DFT-PBEsol gives Ge5Si [P3m1] (-1% biaxial strain in the (0001) plane) a computed minimum direct energy gap of 0.396 eV.